NbN (space group P6̄m2, hexagonal), Ga_N center, element-rich limits at μi = μi(pure element) or where a vacancy formation energy reaches zero, other compounds neglected by RPBE on r2SCAN geometries (remark: not checked against measurements) -> dissolution energy of Ga from bulk Ga (Nb-rich) 5.12 eV, dissolution energy of Ga from bulk Ga (N-rich) 7.03 eV
a-As₂Se₃, one triplet O2 molecule, most stable site in a single supercell, center 2.81 Å from the nearest unperturbed host atom, shortest guest–host distance d(O–Se) = 3.37 Å by r2SCAN on r2SCAN+rVV10 geometries (remark: not checked against measurements; a learned potential made the glass; the search can miss sites where the gas takes an electron or reacts) -> E_sol (vs. free gas, < 0 if bound) 0.01 eV
MoN (space group Pnma, orthorhombic), Be_Mo center by RPBE on r2SCAN geometries (remark: not checked against measurements; the perfect host can distort, which makes this less sure) -> Be impurity formation energy, referenced to bulk Be and bulk Mo 0.24 eV
interstitial Ru in amorphous MgAl₂O₄, defect charge 0, energetically preferred site of each cell, arithmetic mean over cells by r2SCAN meta-GGA (remark: not checked against measurements; a learned potential made the glass) -> E_sol (ref. bulk Ru) 4.35 eV, E_sol (ref. free Ru atom) -1.92 eV
Nb₂N (space group P3̄1m, trigonal), Ge_N center, most favorable crystallographically distinct site, rich conditions limited only by the pure elements or spontaneous vacancies, no other intermetallics or compounds included by RPBE on r2SCAN geometries (remark: not checked against measurements) -> dissolution energy of Ge from bulk Ge (Nb-rich) 2.43 eV, dissolution energy of Ge from bulk Ge (N-rich) 4.87 eV
Ti₃SiC₂ (space group P6₃/mmc, hexagonal), Inᵢ center by PBEsol on r2SCAN geometries (remark: not checked against measurements; it pushes an atom of Si off its site) -> dissolution energy of In, referenced to bulk In 1.89 eV
NiSi₂ (space group Fm3̄m, cubic), Cdᵢ center by RPBE on r2SCAN geometries (remark: not checked against measurements; it pushes an atom of Si off its site) -> dissolution energy of Cd, referenced to bulk Cd 4.35 eV
tungsten interstitial in hydrogenated SiCN glass, 21 at.% hydrogen, defect charge 0, energetically preferred site of each cell, arithmetic mean over cells by r2SCAN+rVV10 on r2SCAN geometries (remark: not checked against measurements; the glass is a bond-switching model; the guest binds to a flaw of the glass in some cells; the glass settled further in some cells) -> E_sol (ref. bulk W) 1.04 eV, E_sol (ref. free W atom) -7.31 eV